rev-vdW-DF2//r²SCAN+rVV10 run on clean Cu(111), reaction Ru(PhEt)(Et-chd) → Ru(PhEt)* + Et-chd* (Ru(PhEt)(Et-chd) = (1-ethyl-1,4-cyclohexadiene)(ethylbenzene)ruthenium) at a full inhibitor layer of acetic acid (bound by AcOH → C2H3O2* + ½ H2; 6.7 per nm²), slab cell with a surface area of 1.48 nm² (remark: not checked against measurements; a surface atom is drawn up, over an unknown barrier; from a constrained structure, not a true saddle) finished: ΔE‡ relative to the separated reactants = 2.28 eV, energy barrier with respect to the adsorbed state = 2.78 eV, shift of the transition-state energy by the inhibitor, inhibited less uninhibited surface, each at its best site = 2.07 eV
transition-state theory on optB88-vdW//r²SCAN+rVV10 run on OCH3-covered SiO2(101) in the α-cristobalite phase with an areal density of 4.9 OCH3/nm², reaction OMe* + MoCl5 → Cl* + MoCl4(OMe), lateral cell area 1.63 nm², under 10 Pa of gas (remark: not checked against measurements; with estimated vibrations) finished: log10 of the rate coefficient for desorption of the gaseous product in s⁻¹ at 250 °C = 11.8
transition-state theory on optB88-vdW//r²SCAN+rVV10 run on amorphous HfO2 surface bearing 6.7 OH groups per nm², reaction O-[C3H9Si]* + HfCp(OMe)3 → O-Hf(C5H5)(OMe)2* + [C3H9Si]OMe (HfCp(OMe)3 = (cyclopentadienyl)trimethoxohafnium) at a full inhibitor layer of (dimethylamino)trimethylsilane (bound by SiMe3(NMe2) + H* → SiC3H9* + C2H7N; 2.5 per nm²), less one molecule per cell,, lateral cell area 1.19 nm², under 10 Pa of gas (remark: not checked against measurements; from a constrained structure, not a true saddle; one patch of a glass that a learned potential made; with estimated vibrations) finished: log10 of the net rate per site in s⁻¹ at 150 °C, ignoring competing reactions = -2.8, log10 of the net rate per site in s⁻¹ at 250 °C, ignoring competing reactions = -3.2, log10 of the net rate per site in s⁻¹ at 350 °C, ignoring competing reactions = -3.7
transition-state theory on optB88-vdW//r²SCAN+rVV10 run on hydroxylated monoclinic ZrO2(-111), with 4.5 bridging OH per nm², reaction O-H* + Ru(EtCp)(NC4H4) → O-Ru(NC4H4)* + EtCpH (Ru(EtCp)(NC4H4) = (ethylcyclopentadienyl)(pyrrolyl)ruthenium), 1.33 nm² cell, gas at 10 Pa (remark: r2SCAN+rVV10 missed its lab check on sticking probabilities; a higher saddle may lie on the way; an upper limit) finished: log10 of the net rate per site in s⁻¹ at 150 °C, ignoring competing reactions = -11.0, log10 of the net rate per site in s⁻¹ at 250 °C, ignoring competing reactions = -5.4, log10 of the net rate per site in s⁻¹ at 350 °C, ignoring competing reactions = -3.2, log10 of the net rate per site in s⁻¹ at 450 °C, ignoring competing reactions = -2.5
transition-state theory on optB88-vdW//r²SCAN+rVV10 run on bare W(110), tetrakis(dimethylamido)hafnium adsorbed on a full inhibitor layer of imidazole (bound by imidazole → C3H3N2* + ½ H2; 6.1 per nm²), 1.48 nm² cell (remark: not checked against measurements; with estimated vibrations) finished: Arrhenius desorption activation energy of the intact molecule at 250 °C = 0.75 eV, lg(k_des/s⁻¹), molecular desorption, T = 150 °C = 10.2, lg(k_des/s⁻¹), molecular desorption, T = 250 °C = 11.9, lg(k_des/s⁻¹), molecular desorption, T = 350 °C = 13.0
transition-state theory on r²SCAN+rVV10 run on bare TiN(100), reaction LaCp3 → La(C5H5)2* + C5H5* (LaCp3 = tris(cyclopentadienyl)lanthanum) at a full inhibitor layer of aniline (bound by aniline → C6H6N* + ½ H2; 4.5 per nm²), less one molecule per cell,, 1.78 nm² cell, gas at 10 Pa (remark: not checked against measurements; from a constrained structure, not a true saddle; its electronic state is in doubt; the final products' energy is unknown; the inhibitors move aside, over an unknown barrier; with estimated vibrations) finished: log10 of the net rate per site in s⁻¹ at 150 °C, ignoring competing reactions = -50.9, log10 of the net rate per site in s⁻¹ at 250 °C, ignoring competing reactions = -41.4, log10 of the net rate per site in s⁻¹ at 350 °C, ignoring competing reactions = -34.9
rev-vdW-DF2//r²SCAN+rVV10 run on hydroxylated (0001) face of hexagonal wurtzite ZnO with OH in bridging positions at 5.6 groups per nm², reaction O-[C3H9Si]* + Hf(NMe2)4 → O-Hf(NMe2)3* + [C3H9Si]NMe2 (Hf(NMe2)4 = tetrakis(dimethylamido)hafnium) at a full inhibitor layer of (dimethylamino)trimethylsilane (bound by SiMe3(NMe2) + H* → SiC3H9* + C2H7N; 2.8 per nm²), less one molecule per cell,, slab cell with a surface area of 1.44 nm² (remark: not checked against measurements; the polar slab has an unscreened field) finished: reaction energy with the products still adsorbed, referenced to the separated reactants = -0.16 eV, ΔE, separated reactants → separated products = -1.12 eV
transition-state theory on rev-vdW-DF2//r²SCAN+rVV10 run on clean Ru(10-10), MoO2Cl2 adsorbed on a full inhibitor layer of (dimethylamino)trimethylsilane (bound by SiMe3(NMe2) → SiC5H14N* + ½ H2; 2.2 per nm²), slab cell with a surface area of 0.92 nm² (remark: not checked against measurements; its electronic state is in doubt; r2SCAN+rVV10's magnetism here may be an artefact; with estimated vibrations) finished: Arrhenius desorption activation energy of the intact molecule at 400 °C = 3.28 eV, lg(k_des/s⁻¹), molecular desorption, T = 250 °C = -14.2, lg(k_des/s⁻¹), molecular desorption, T = 400 °C = -7.2, lg(k_des/s⁻¹), molecular desorption, T = 550 °C = -2.7